monoclinic PdSnBiSb (No. 6) was studied in MACE-MPA-0 (machine-learned potential) (remark: doubtful: it relaxed to a cell whose proportions differ from the given one's by over 8%), where its E_form equals -0.02 eV/atom. Within DFT-LDA, Ti4ReCo (Cmmm) (remark: doubtful: it includes the strain energy of another functional's geometry) is found to have an E_form of -0.29 eV/atom. Within BEEF-vdW, orthorhombic Mg2Au2Ga (No. 43) is found to have an E_form of -0.36 eV/atom. tetragonal LaFeIrSi2 (No. 119) was studied in r²SCAN, where its E_form equals -0.81 eV/atom. Within PET-OMat-S (machine-learned potential), Cd5SnS5Se (Pm) is found to have an E_form of -0.48 eV/atom. Within DFT-LDA, monoclinic Ga5P3As2 (No. 5) (remark: doubtful: it includes the strain energy of another functional's geometry) is found to have an E_form of -0.36 eV/atom. Within r²SCAN+D3(BJ), trigonal SnV3S5Te3 (No. 156) is found to have an E_form of -0.61 eV/atom. Within r²SCAN, Mg2RuGa (P63/mmc) is found to have an E_form of -0.22 eV/atom. monoclinic YAlCl6 (No. 5) was studied in rev-vdW-DF2, where its E_form equals -2.07 eV/atom. W2VSnS8 (P3m1) was studied in DFT-LDA (remark: doubtful: it includes the strain energy of another functional's geometry), where its E_form equals -0.66 eV/atom. Within SCAN, rhombohedral MgCdZn2O4 (No. 160) (remark: doubtful: it includes the strain energy of another functional's geometry) is found to have an E_form of -1.81 eV/atom. COS (R3m) was studied in GGA-PBEsol (remark: doubtful: it includes the strain energy of another functional's geometry), where its E_form equals -0.44 eV/atom.